Computed values

Calculations on Ni3Ru7 (space group Amm2) with DFT-PBEsol yield a density of states N(E) averaged over approximately EF ± 0.2 eV of 1.157 states/eV per atom. Calculations on an ultrathin sheet of ordered ZrS1.5Se0.5 (biaxially strained in plane by -0.8%) with GLLB-SC yield a theoretical band-gap energy of 1.98 eV. With DFT-PBE, we obtain for Al2LuLaO6 (space group I-42m) (-0.75% (001) biaxial strain) a direction-averaged hole mass mh (harmonic mean) of 0.987 m0, a strain-induced change in total energy of 1.295 meV atom⁻¹ and an avg. in-plane stress (+ = tension) of -2.378 GPa. Calculations on Li2CS3 (space group P6_3/mcm) with AM05 (remark: without LO-TO splitting) yield a top zone-centre optical mode of 902 cm-1.